Calculated properties

We ran r2SCAN on calcium aluminum nitride (Ca3Al3N5) (space group P-1) and found that its density is 3.10 g/cm³, its energy above competing phases is -6 meV/atom and its cohesive energy is 5.12 eV/atom.